First-principles data

compound, space group, case, functional, result
orthorhombic Sn₃Si₂C₃, Amm2, at p = 9 GPa, PBE, longest Si–neighbour distance in the first coordination sphere 2.569 angstrom; relative change in volume ΔV/V_0 -10.81 %
monoclinic SnSiO₄, P2₁, at p = 4.5 GPa, PBE, longest Si–neighbour distance in the first coordination sphere 1.649 angstrom; relative change in volume ΔV/V_0 -19.85 %
orthorhombic LaPt₂GeSi, Pmm2, -, PBEsol, longest Si–neighbour distance in the first coordination sphere 2.485 angstrom
MnP-type NiSi, Pnma, at p = 10 GPa, PBEsol, longest Si–neighbour distance in the first coordination sphere 2.615 angstrom; relative change in volume ΔV/V_0 -4.839 %
orthorhombic Hf₃Ni₂Si₃, Cmcm, +0.5% equibiaxial strain in (001), LDA, longest Si–neighbour distance in the first coordination sphere 2.797 angstrom
monoclinic TiV₃Co₄Si₄, Pm, -0.8% [100] uniaxial strain, PBEsol, longest Si–neighbour distance in the first coordination sphere 2.576 angstrom; mean strain normal to the load axis 0.236 %
orthorhombic TiTaSiGe, Pmmn, +1.2% equibiaxial strain in (100), r2SCAN, longest Si–neighbour distance in the first coordination sphere 3.006 angstrom; ε_⊥ (normal to the (100) plane) -0.982 %
Si5GeN8, Pm, -1.5% biaxial strain in the (001) plane, PBE, longest Si–neighbour distance in the first coordination sphere 1.764 angstrom; ε_⊥ (normal to the (001) plane) 1.072 %
monoclinic Co₂GeSi, P2₁, +2% equibiaxial strain in (001), PBEsol, longest Si–neighbour distance in the first coordination sphere 2.825 angstrom; ε_⊥ (normal to the (001) plane) -1.620 %
orthorhombic RuCoNiSi₆, Imm2, -, PBE, longest Si–neighbour distance in the first coordination sphere 2.920 angstrom
monoclinic Ge₂SiN₄, Cc, -1.5% equibiaxial strain in (001), PBEsol, longest Si–neighbour distance in the first coordination sphere 1.773 angstrom; ε_⊥ (normal to the (001) plane) 0.954 %
monoclinic TaNbMoSi₆, P2, +1% [001] uniaxial strain, PBEsol, longest Si–neighbour distance in the first coordination sphere 3.293 angstrom; mean strain normal to the load axis -0.169 %